With WC, we obtain for Rb2Sn2H5Br (space group P4/mmm) (at 1 GPa) (remark: doubtful) a DOS within ~0.2 eV of E_F of 0.082 states/eV per atom.
With PBE0, we obtain for Pb2HfSnO6 (space group P4/mmm) a calculated direct band gap of 4.327 eV.